Task: estimate the DFT (r2SCAN) result for Rh_Ir at the (111) CTB in cubic Ir (iridium) in Fm-3m (remark: not checked against measurements).
Answer: segregation energy (on the site nearest the fault plane, negative if bound) -0.037 eV